Within r2SCAN+rVV10 with HSE06 band edges, a H vacancy (V_H) in triclinic C14H11LiO4 in P-1 (Wyckoff site 2i, x = 0.03, y = 0.44, z = 0.92) is found to have a (+/0) CTL above the VBM of 0.08 eV, a (+/0) CTL below the CBM of 4.36 eV, a (0/-) CTL above the VBM of 4.23 eV and a (0/-) CTL below the CBM of 0.21 eV. A (110) slab of orthorhombic La3AlO6 (lanthanum aluminum oxide) in Cmc2_1 (outermost layer O, subsurface La and O) was studied in r²SCAN, where its surface energy equals 0.9 J/m^2. K vacancy in K2Zr(BO3)2 in R-3m was studied in r2SCAN with HSE06 band edges (remark: further charges may be stable), where its spectral width of the emission at T = 300 K (e⁻ capture, initial q = 0) equals 0.73 eV. Within r2SCAN+rVV10, monoclinic TlOsOBr4 in C2/m is found to have a density of states at the Fermi level with spin-orbit coupling of 0.29 per eV per atom. Within HSE06, the F-vacancy pair (F_O–V_La) in hexagonal La2O3 (remark: the host may rearrange around F_O–v_La(0); F_O–v_La can rearrange into a lower defect; a level of F_O(0) may be missing; the host may rearrange around v_La(0)) is found to have an E_bind for neutral pair from neutral constituents (energy cost of separating the pair) of 4.35 eV. Within r2SCAN+rVV10 with HSE06 band edges, Ni substituting for Pa (Ni_Pa) in cubic RbPaS3 (rubidium protactinium sulfide) in Pm-3m is found to have a number of unpaired electrons per defect of charge -3 of 2. S vacancy in In2S3 in I41/amd (site 16h at 0 0.01 0.75) was studied in r2SCAN with HSE06 band edges, where its number of unpaired electrons per defect of charge +2 equals 0.00, its number of unpaired electrons per defect of charge +1 equals 1 and its number of unpaired electrons per defect of charge 0 equals 0.00. Within r2SCAN with HSE06 band edges, N substituting for O (N_O) in triclinic GeAt4O12 in P-1 (Wyckoff site 2i, x = 0.19, y = 0.04, z = 0.19) (remark: further charges may be stable) is found to have a (3+/-) CTL above the VBM of 1.25 eV and a (3+/-) CTL below the CBM of 2.05 eV. An O self-interstitial (O_i) in hexagonal SrBe3O4 (strontium beryllium oxide) in P-62c (under the most favorable growth conditions for the defect) was studied in r2SCAN with HSE06 band edges, where its formation energy (E_F = E_g/2) equals 0.27 eV. Al at infinite dilution in hexagonal Nb3Se4 (niobium selenide) in P6_3/m was studied in r²SCAN (remark: it replaces Nb; with a chemical potential of -0.83 eV for the replaced atom), where its heat of solution with respect to the pure elemental solute equals 0.36 eV. Within r2SCAN+rVV10, a (10-11) slab of trigonal BaMg2Sb2 (barium magnesium antimonide) in P-3m1 (outermost layer Mg, subsurface Sb, from the bulk band edges) is found to have an electron affinity χ of 2.7 eV. orthorhombic intermetallic Zr3TiBi2(001) in Immm (outermost layer Zr, subsurface Bi) was studied in r²SCAN, where its displacement of surface zirconium atoms away from the middle of the slab equals -0.41 Å. Within r2SCAN+rVV10, a (210) slab of orthorhombic BaAg2Te2 (barium silver telluride) in Pnma (outermost layer 2 Ag, subsurface Ba, from the bulk band edges) is found to have an electron affinity χ of 3.1 eV. A (10-10) slab of trigonal CaIr2P2 (calcium iridium phosphide) in P3_221 (outermost layer P, subsurface Ca, from the bulk band edges) was studied in r²SCAN, where its IP equals 3.9 eV. Interstitial H in BaBe2Si2O7 in Pmn21 (in the growth that favours it most) was studied in r2SCAN with HSE06 band edges, where its formation energy (E_F = E_g/2) equals 1.73 eV. Within r2SCAN with HSE06 band edges, Al on Si's site in BaSi(PO4)2 in C2/m (remark: further charges may be stable) is found to have a spectral width of the emission at T = 300 K (e⁻ capture, initial q = 0) of 0.94 eV. Within r2SCAN with HSE06 band edges, a P self-interstitial (P_i) in monoclinic KSi2P3 in C2/c is found to have a (+/0) CTL above the VBM of 1.48 eV, a (+/0) CTL below the CBM of 0.20 eV, a (0/-) CTL above the VBM of 1.57 eV and a (0/-) CTL below the CBM of 0.11 eV. When CrO2 (P42/mnm) is measured, the formation enthalpy is -598 kJ/mol (298 K). Within r2SCAN+U, CrO2 in Pnma is found to have a ΔH_f of -2.0 eV atom⁻¹. zinc-blende MgSe(211) in F-43m (outermost layer half a plane of MgSe, subsurface MgSe, from the bulk band edges) was studied in r2SCAN+rVV10, where its IP equals 7.2 eV. Within HSE06, orthorhombic Al2GeO4F2(100) in Pnma (outermost layer half a plane of O2F4, subsurface 2 Al, from the bulk band edges) is found to have an IP of 11.3 eV. Mg on Cu's site in Cu4CdZnSn2S8 in P-42m was studied in HSE06, where its (+/0) CTL above the VBM equals 1.12 eV and its (+/0) CTL below the CBM equals 0.01 eV. Within HSE06, N substituting for O (N_O) in tetragonal AlVO4 (aluminum vanadium oxide) in I-4 is found to have a (+/0) CTL above the VBM of 1.30 eV, a (+/0) CTL below the CBM of 3.71 eV, a (0/-) CTL above the VBM of 2.92 eV and a (0/-) CTL below the CBM of 2.10 eV. Within r2SCAN with HSE06 band edges, C on Si's site in 6H-SiC in P63mc (site 2b at 1/3 2/3 0.83, in the growth that favours it most) is found to have a formation energy (E_F = E_g/2) of 3.24 eV. The (001) surface of K2Y4Cu4Se9 in C2/m (ending in Se over Y, Se and Cu and, on the other side, ending in KCu over Se) was studied in r²SCAN, where its mean specific surface energy equals 0.41 J/m^2 and its average isotropic surface stress (positive = tensile) equals 0.0 N/m. Within r²SCAN, a (010) slab of orthorhombic Zr6O11 (zirconium oxide) in Pmm2 (outermost layer Zr3O5, subsurface Zr3O6 and, on the other side, outermost layer Zr3O6, subsurface Zr3O5) is found to have a mean specific surface energy of 1.41 J/m^2, a filled surface-state position with respect to the VB maximum of 0.20 eV and an average isotropic surface stress (positive = tensile) of 1.7 N/m. Electron self-trapping in beta-LiAsSe2 was studied in r²SCAN (remark: no self-trapped carrier was found), where its self-trapping energy equals 0.00 eV. Within DD-RSH-CAM, F substituting for S (F_S) in monoclinic Cu2GaAlSe2S2 in C2 is found to have a (+/-) CTL above the VBM of 1.76 eV and a (+/-) CTL below the CBM of 1.07 eV. A configurationally random alloy of Mn0.5Ga0.5Ni in Pm-3m was studied in r²SCAN (remark: The cell didn't keep the structure that is given, since it was strained by 7%, so its values are those of a distorted form), where its alloy formation energy relative to the end members equals -13.2 meV atom⁻¹, its interaction parameter of mixing Ω_mix equals -0.106 eV per shared site, its net spin moment m_s equals 1.22 μB per atom, its ρ_calc equals 8.29 g/cm^3 and its relative volume deviation from Vegard's law equals 0.2 %. A configurationally random alloy of Ti3Al0.25Si0.75C2 in P6_3/mmc was studied in r²SCAN, where its alloy formation energy relative to the end members equals -0.7 meV atom⁻¹, its interaction parameter of mixing Ω_mix equals -0.023 eV per shared site, its ρ_calc equals 4.45 g/cm^3 and its relative volume deviation from Vegard's law equals -0.1 %. Within r2SCAN+rVV10 with HSE06 band edges, S on Bi's site in Bi4In2S9 in P-3c1 (site 4d at 1/3 2/3 0.31) (remark: further charges may be stable) is found to have a (+/-) CTL above the VBM of 0.46 eV and a (+/-) CTL below the CBM of 0.79 eV. Within r²SCAN, a configurationally random alloy of Cu2Zn0.375Mg0.625SiS4 in Pmn2_1 is found to have a ΔH_f of -0.8 eV atom⁻¹. monoclinic intermetallic Ba2PtZn2(20-1) in C2/m (outermost layer Zn, subsurface Ba) was studied in r²SCAN, where its surface energy equals 0.4 J/m^2.